Computed values

- (010) BaSrZn2O2S2 surface [Amm2], 7.7 Å film: HSEsol EA 2.2 eV
- lead sulfide (PbS), nanosheet: r²SCAN EA 2.5 eV
- (100) MgZn2Te3 surface [Imm2], 6.5 Å film: LDA EA 3.8 eV
- (0001) alpha-quartz germanium dioxide surface, 9.6 Å film: HSE06 EA 4.5 eV